First-principles data

Crystal & Symmetry & Case & Theory & Result \\
\hline
Mn$_6$FeRh & P4/mmm & - & r²SCAN & bulk modulus K 118 GPa \\
ScHf$_3$N$_4$ & Cmmm & - & r²SCAN & magnetic moment per atom 0.00 μB/atom \\
Sr$_4$Ga$_2$O$_7$ & P2$_1$/c & - & r²SCAN & ΔH$_f$ -2.71 eV per atom \\
Ag$_2$ZnSnTe$_4$ & I$\bar{4}$ & temperature: 300 & Boltzmann equation in the hybrid HSE06 & average κ$_L$ at 300 K (HSE06, BTE) 1.86 W/(m·K); lattice thermal conductivity along the least conductive direction at 300 K (BTE, HSE06) 1.83 W/(m·K); ratio of largest to smallest principal lattice thermal conductivity at 300 K from the phonon Boltzmann equation at the HSE06 level 1.03; HSE06-BTE average phonon linewidth normalized by frequency at 300 K 3.27 %; coherence fraction κ$_C$/κ$_L$ at 300 K (HSE06, BTE) 3.98 % \\